Hf3WS5Se3 in Pm
functional: optB88-vdW
volume: 22.1 Å³ per atom

NbTiC2 in R-3m
functional: WC
density of states within about 0.4 eV of the Fermi level: 0.321 states/eV per atom